Calculated properties

| Compound | Space group | Method | Result |
|---|---|---|---|
| ordered Ba0.5Sr0.5In2 | Imm2 | DFT (r2SCAN) | avg. Bader vol. (Ba) 29.7 Å3; avg. Bader vol. (Sr) 22.6 Å3; avg. Bader vol. (In) 33.9 Å3 |
| Ca2Ir5InSi2 | P4/mbm | DFT (r2SCAN) | avg. Bader vol. (Ca) 11.6 Å3; avg. Bader vol. (Ir) 22.1 Å3; avg. Bader vol. (In) 15.9 Å3; avg. Bader vol. (Si) 8.3 Å3 |
| FrK2At3 | P-3m1 | r2SCAN+rVV10 | avg. Bader vol. (Fr) 47.7 Å3; avg. Bader vol. (K) 23.8 Å3; avg. Bader vol. (At) 69.6 Å3 |
| YRh2 | Fd-3m | DFT (r2SCAN) | avg. Bader vol. (Y) 14.6 Å3; avg. Bader vol. (Rh) 19.1 Å3 |